DFT results

DFT (r2SCAN) run on Li₃CoNi₅Ge₃ [Imm2] finished: atomic volume = 11.0 Å^3/atom